| compound | system | theory | remark | isotropic hyperfine coupling constant a$_{iso}$ for ⁶³Cu [MHz] | axial hyperfine parameter b of copper-63 (A∥ = a$_{iso}$ + 2b) [MHz] |
|---|---|---|---|---|---|
| monoclinic HfO$_2$ | $\mathrm{Sc_{Hf}}$–$\mathrm{Cu_{i}}$ pair, charge -1, spin 1/2, about C1 symmetry, nucleus: Cu with 3 O at 1.94 to 2.27 Å, 1 Sc at 2.58 Å and 3 Hf at 2.58 to 2.75 Å, part of the defect and with the most spin | r²SCAN on HSE06 geometries | transition-metal guests' couplings missed their lab check; this charge is never the stable one | 2035 | 44.9 |